Simulation summary

Within HSE06-D3(BJ)//r²SCAN+rVV10, the reaction [C4H9S]* + HfCl4 → Cl* + [C4H9S]HfCl3 at a full inhibitor layer of butanethiol (bound by BuSH + OH* → C4H9S* + H2O; 5.8 per nm²), less one molecule per cell, on hexagonal-phase La2O3(0001) hydroxylated to 10.0 OH groups/nm² (slab cell with a surface area of 1.20 nm²) (remark: not checked against measurements; other bonds change too; the slab has a lower form; the surface has many forms, and lower ones may exist) is found to have a reaction energy from the separated reactants to the separated products of 0.39 eV.
Within HSE06-D3(BJ)//r²SCAN+rVV10, the reaction MoCl5 → MoCl5* (in which the surface's Si-Si bond parts) on Si(100)-(2×1), with one NH2 and one H on each dimer, and every NH2 on the same side of the row (1.18 nm² cell) (remark: not checked against measurements; other bonds change too) is found to have a reaction energy from the separated reactants to the adsorbed products of -2.20 eV.
Within rev-vdW-DF2//r²SCAN+rVV10, the reaction O-H* + Hf(OiPr)4 → O-Hf(OiPr)3* + iPrOH (Hf(OiPr)4 = tetraisopropoxohafnium) on amorphous HfO2 film surface with an areal OH density of 6.7/nm² (slab cell with a surface area of 2.39 nm²) (remark: not checked against measurements; one patch of a glass that a learned potential made) is found to have a reaction energy from the separated reactants to the adsorbed products of -2.24 eV, a reaction energy from the separated reactants to the separated products of -1.50 eV, an overall reaction energy, separated reactants to separated products (annealed surface) of -1.64 eV and a by-product desorption energy of 0.74 eV.
Within HSE06-D3(BJ)//r²SCAN+rVV10, the reaction Ru(cymene)(chd·H)* + H2 → Ru(chd·H)(H2)* + cymene (with the co-reactant's H-H bond parted) on amorphous Si3N4 with 4.3 NH2 and 4.3 NH per nm², carrying the product of N-H* + Ru(cymene)(chd) → N-Ru(cymene)(chd·H)* (slab cell with a surface area of 1.16 nm²) (remark: not checked against measurements; its edge-sharing tetrahedra may be unusually reactive; one patch of a glass that a learned potential made; the reference surface relaxed to a lower form; the slab has a lower form; the surface rearranged as it relaxed) is found to have a reaction energy from the separated reactants to the adsorbed products of -0.54 eV, a reaction energy from the separated reactants to the separated products of 0.34 eV and a by-product desorption energy of 0.89 eV.
Within optB88-vdW//r²SCAN+rVV10, the reaction [C6H6N]* + SiH3(NSi2H6) → NSi2H6* + [C6H6N]SiH3* at a full inhibitor layer of aniline (bound by aniline → C6H6N* + ½ H2; 4.5 per nm²), less one molecule per cell, on bare TiN(100) (1.78 nm² cell) (remark: not checked against measurements) is found to have a reaction energy from the separated reactants to the adsorbed products of -0.01 eV.
The reaction Mo(CO)2(NO)* + H2 → Mo(CO)(NO)(H2)* + CO on amorphous SiO2 with 4.1 OH per nm², carrying the product of O-H* + Mo(MeCp)(CO)2(NO) → O-Mo(CO)2(NO)* + MeCpH (slab cell with a surface area of 1.45 nm²) was studied in ωB97M-V//r²SCAN+rVV10 (remark: not checked against measurements; one patch of a glass that a learned potential made; the slab has a lower form), where its reaction energy from the separated reactants to the adsorbed products equals 0.74 eV, its reaction energy from the separated reactants to the separated products equals 1.03 eV and its by-product desorption energy equals 0.29 eV.
The reaction HfCp(OMe)3 → Hf(OMe)3* + C5H5* (HfCp(OMe)3 = (cyclopentadienyl)trimethoxohafnium) on bare TiSi2 (C54) (001) (slab cell with a surface area of 1.57 nm²) was studied in RPBE//r²SCAN+rVV10 (remark: not checked against measurements; other bonds change too; the slab has a lower form), where its reaction energy from the separated reactants to the adsorbed products equals -0.72 eV.
Within HSE06-D3(BJ)//r²SCAN+rVV10, the reaction Ge-H* + Hf(NMe2)4 → Ge-NMe2* + HfH(NMe2)3 (Hf(NMe2)4 = tetrakis(dimethylamido)hafnium) on Ge(100)-(2×1), with one H on each dimer atom (1.28 nm² cell) (remark: not checked against measurements) is found to have a reaction energy from the separated reactants to the adsorbed products of -0.10 eV, a reaction energy from the separated reactants to the separated products of 0.77 eV and a by-product desorption energy of 0.87 eV.
Within r²SCAN+rVV10, the reaction Ta(NtBu)(NMe2)3 → C10H26N4Ta* + H* (by C-H scission; Ta(NtBu)(NMe2)3 = (tert-butylimido)tris(dimethylamido)tantalum) at a full inhibitor layer of aniline (bound by aniline → C6H6N* + ½ H2; 5.4 per nm²), less one molecule per cell, on clean (111) surface of copper (slab cell with a surface area of 1.48 nm²) (remark: not checked against measurements; a product has no bond to the surface, and might desorb) is found to have a reaction energy from the separated reactants to the adsorbed products of 0.20 eV.
Within r²SCAN+rVV10, the reaction HfCl4 → HfCl3* + Cl* at a full inhibitor layer of (dimethylamino)trimethylsilane (bound by SiMe3(NMe2) → SiC3H9* + C2H6N*; 1.2 per nm²) on O-precovered W(110) (θ = 0.5 ML, threefold hollows, 2×1 structure) (slab cell with a surface area of 1.70 nm²) (remark: not checked against measurements) is found to have a reaction energy from the separated reactants to the adsorbed products of -1.60 eV.
The reaction [C8H18O3P]H* + MoCl5 → [C8H18O3P]MoCl4* + HCl at a full inhibitor layer of octylphosphonic acid (bound by OctPO3H2 → OctPO3H2*; 4.5 per nm²) on amorphous Al2O3 film surface with an areal OH density of 7.2/nm² (slab cell with a surface area of 1.11 nm²) was studied in optB88-vdW//r²SCAN+rVV10 (remark: not checked against measurements; a chelated product may be lower; one patch of a glass that a learned potential made; the reference layer relaxed to a lower form; the slab has a lower form), where its reaction energy from the separated reactants to the separated products equals 1.72 eV.
The reaction [C3H9O3Si]* + HfCl4 → Cl* + [C3H9O3Si]HfCl3* at a full inhibitor layer of trimethoxy(propyl)silane (bound by Si(nPr)(OMe)3 → SiC6H15O3* + ½ H2; 1.4 per nm²), less one molecule per cell, on bare Co(0001) (1.47 nm² cell) was studied in rev-vdW-DF2//r²SCAN+rVV10 (remark: not checked against measurements), where its reaction energy from the separated reactants to the adsorbed products equals -2.49 eV.